Computed values

La3Re2O10 (C2/m); LAK; magnetic moment per atom 0.07 μB/atom